Simulation summary

compound  system  method  remark  segregation energy from a substitutional site in bulk TiSi2 (negative if bound) [eV]
Sn substitution for Si at the (131) TB of C54 TiSi2  on the Si site 3.3 Å from the boundary plane, 1 solute atom per 0.73 nm², a < b < c setting  r2SCAN  not checked against measurements  0.01